DFT results

When Sn₂SeTe (Pmm2, No. 25) is calculated with WC, the formation energy from the elements is -0.34 eV atom⁻¹.

We ran rev-vdW-DF2 on Ni₂Sc₂Si (Immm, No. 71) (remark: doubtful: it includes the strain energy of another functional's geometry) and found that its formation energy from the elements is -0.73 eV atom⁻¹.

We ran RPA@r2SCAN on LiMgTeI (P3m1) and found that its formation energy from the elements is -1.27 eV atom⁻¹.

When AlAg₃ (P6₃/mmc, No. 194) is calculated with SevenNet-0 (machine-learned potential), the formation energy from the elements is -0.08 eV atom⁻¹.